Simulation summary

Task: estimate the r2SCAN with HSE06 band edges result for a Se monovacancy in triclinic RuMo2Se4 (P-1) (2i site at (0.28, 0.79, 0.78), under the growth conditions most favorable for the defect).
Answer: formation energy at the VBM for charge state +1 1.73 eV and formation energy at the VBM for charge state 0 1.69 eV

Q: What does r²SCAN give for the (01-13) surface of trigonal Sc2C (P-3m1) (terminated by half a plane of Sc, with half a plane of C, half a plane of Sc and Sc beneath)?
A: The electron work function is 3.31 eV.

Task: estimate the r2SCAN with HSE06 band edges result for interstitial H in CaCuSb (P63/mmc) (in the growth that favours it most).
Answer: formation energy ΔEf with the Fermi level at the center of the bandgap 0.56 eV

Q: What does r²SCAN give for the vacancy-Li pair (V(Hf)–Li(i)) in monoclinic HfO2 (remark: the host may rearrange around v_Hf(-2))?
A: The pairing energy (V(Hf)′′ + Li(i)• ⇌ (V(Hf)-Li(i))′, energy cost of separating the pair) is 3.16 eV.

Q: What does r²SCAN give for the (10-11) surface of hexagonal CoNi7 (P-6m2) (terminated by 2 Ni, with 2 Ni and 2 Ni beneath)?
A: The electron work function is 4.54 eV.

Task: estimate the HSE result for the (10-11) surface of rhombohedral LiSbS2 (R-3) (Sb-terminated, with S beneath, from the bulk band edges).
Answer: EA 3.75 eV

Q: What does r2SCAN+rVV10 give for a neutral N monovacancy in h-BN (nitrogen-rich environment)?
A: The E_f (unrelaxed) is 8.59 eV and the total magnetic moment change ΔM is 1 μB.

Task: estimate the r2SCAN+rVV10 with HSE06 band edges result for a Sb-for-Ge substitution in gamma-Sr2GeSe4 (at the chemical potential limit most favorable to the defect).
Answer: formation energy at the VBM for charge state +1 -0.45 eV, formation energy at the VBM for charge state 0 1.25 eV and formation energy at the VBM for charge state -1 3.20 eV

Q: What does r2SCAN with HSE06 band edges give for an As monovacancy in orthorhombic MgSiAsP (I212121)?
A: The E_ZPL (electron capture, initial charge +1) is 1.01 eV, the Franck–Condon shift for electron capture at charge +1 is 0.28 eV, the mean energy of the phonons coupled to electron capture by a center of charge +1 is 32 meV, the S (Huang–Rhys, lower bound) for e⁻ capture at q = +1 is 8.7, the classical electron capture barrier ΔEb (initial charge +1) is 0.49 eV and the vertical emission energy for radiative electron capture by the +1 state is 0.74 eV.

Task: estimate the r2SCAN+rVV10 with HSE06 band edges result for a Ni-for-Ga substitution in rhombohedral CdGaSbS (R3m).
Answer: acceptor level (0/-) above Ev 0.20 eV and acceptor level (0/-) below Ec 0.71 eV

Task: estimate the HSE result for N on O's site next to Y on Zr's site in monoclinic ZrO2 (P21/c) (remark: N_O–Y_Zr(+6) has rearranged away from the named sites; the host may rearrange around N_O–Y_Zr(+6); N_O–Y_Zr(+6) may not be converged; the host may rearrange around Y_Zr(+1)).
Answer: pairing energy (N(O)••••• + Y(Zr)• ⇌ (N(O)-Y(Zr))••••••, energy cost of separating the pair) 1.05 eV

Q: What does r²SCAN give for the (001) surface of Ag2HgSiS4 (I-42m) (ending in half a plane of Ag over 2 S)?
A: The surface relaxation Δz of the outer Ag atoms (relative to the slab center, outward positive) is -1.14 Å.

Q: What does r²SCAN give for the (001) surface of triclinic Ge5Si11 (P1) (Ge-terminated, with Si, Ge and Ge beneath)?
A: The electron work function is 4.45 eV.

Task: estimate the r²SCAN result for the (210) surface of o-ZrRuP (P-terminated, with Zr beneath).
Answer: directionally averaged tensile surface stress 1.8 N/m

Task: estimate the HSE result for Zn vacancy in MgZn3O4 (Pmn21) (site 2a at 0 0.83 0.5).
Answer: transition level (2+/-) above Ev 0.76 eV, transition level (2+/-) below Ec 2.44 eV, double acceptor level (-/2-) above Ev 1.48 eV and double acceptor level (-/2-) below Ec 1.72 eV

Q: What does HSE give for migration of the He interstitial in fluorite-type CaF2 (net charge 0)?
A: The energy barrier for three-dimensional migration is 1.52 eV.

Task: estimate the r²SCAN result for the (001) surface of monoclinic Sc8As4S3 (C2/m) (Sc4AsS3-terminated, with Sc4As3 beneath).
Answer: electron work function 3.07 eV

Task: estimate the HSE result for the (011) surface of K2Na(CO3)(HCO3)·2H2O (Pnma) (ending in OH over H, from the bulk band edges).
Answer: ionization energy 5.90 eV

Q: What does r2SCAN with HSE06 band edges give for an As-for-S substitution in ullmannite-type BiIrS (at the chemical potential limit most favorable to the defect)?
A: The formation energy at the VBM for charge state 0 is 1.46 eV and the formation energy at the VBM for charge state -1 is 1.49 eV.

Task: estimate the r²SCAN result for a neutral Os vacancy in Th7Os3 (P63mc) (Os-rich).
Answer: energy of formation 1.94 eV

Q: What does r²SCAN give for the (001) surface of orthorhombic SrZnO2 (Pnma) (O-terminated, with SrZn beneath, from the bulk band edges)?
A: The EA is 2.83 eV.

Task: estimate the r²SCAN result for dilute-limit Ti incorporation in alpha-Zr (remark: it replaces Zr).
Answer: heat of solution ΔH_sol from the pure element 0.21 eV, solution enthalpy at the solid solubility limit 0.21 eV, solute relaxation volume -6.2 Å³ per solute atom and strongest solute–vacancy binding energy among neighboring sites -0.03 eV

Task: estimate the r²SCAN result for the (110) surface of orthorhombic Ba5Mg2 (Ibam) (terminated by half a plane of Ba, with Mg beneath).
Answer: surface relaxation Δz of the outer Ba atoms (relative to the slab center, outward positive) -0.07 Å

Q: What does HSE give for the (100) surface of orthorhombic InAl4S7 (Pmn21) (AlS2-terminated, with AlS beneath, from the bulk band edges)?
A: The EA is 5.08 eV.